* reaction cyclo[C(CH2CH3)CH2CHCHCHCH]* → PhEt* + H* on Mo(321), PhEt: ethylbenzene: r²SCAN+rVV10//rev-vdW-DF2 (remark: not checked against measurements) energy change of the surface reaction, each species adsorbed on its own -0.84 eV
* loss of one Cl atom from adsorbed RuCl2(CO)2 to the Ru(0001) surface, leaving RuCl(CO)2* and Cl*: RPBE//rev-vdW-DF2 (remark: this method puts whole depositions too far uphill) energy change of the surface reaction, each species adsorbed on its own -0.10 eV